DFT results

polar orthorhombic Hf0.5Zr0.5O2 with Si substituting for 6.25% of the cations (clamped to the polar phase's (001) plane at +1% biaxial strain, in its own lowest orientation, one quasi-random Hf15Zr15Si2O64 cell) was studied in DFT (LDA) (remark: not checked against measurements), where its excess energy over the monoclinic thin film equals 43.6 meV per formula unit. polar orthorhombic ZrO2 with Si substituting for 6.25% of the cations (clamped to the polar phase's (001) plane at +1% biaxial strain, in its own lowest orientation, one quasi-random Zr30Si2O64 cell) was studied in DFT-PBEsol (remark: not checked against measurements; the best-oriented polar phase is strongly distorted), where its excess energy over the monoclinic thin film equals 43.8 meV per formula unit. Within DFT-r2SCAN, Si:HfO2 in the non-polar Pbcn phase, 6.25% Si on cation sites (clamped to the polar phase's (111) plane at +3% biaxial strain, in its own lowest orientation, one quasi-random Hf30Si2O64 cell) (remark: not checked against measurements) is found to have an excess energy over the monoclinic thin film of 7.1 meV per formula unit. tetragonal P42/nmc ZrO2 with Ge substituting 6.25% of the cations (clamped to the polar phase's (111) plane at +3% biaxial strain, in its own lowest orientation, one quasi-random Zr30Ge2O64 cell) was studied in r2SCAN+rVV10 (remark: this method missed its lab check; the tetragonal cell is distorted, and is tetragonal only on average), where its excess energy over the monoclinic thin film equals -9.5 meV per formula unit. Within HSE06 on r2SCAN+rVV10 geometries, P42/nmc-phase Hf0.5Zr0.5O2 whose cation sites are 6.25% Ga and whose O sites are 1.56% vacant, the vacancies compensating the dopant (clamped to the polar phase's (111) plane at -2% biaxial strain, in its own lowest orientation, one quasi-random Hf15Zr15Ga2O63 cell) (remark: the same calculation in r2SCAN+rVV10 missed its lab check; the monoclinic phase is strongly distorted; the tetragonal cell is distorted, and is tetragonal only on average) is found to have an excess energy over the monoclinic thin film of 2.5 meV per formula unit.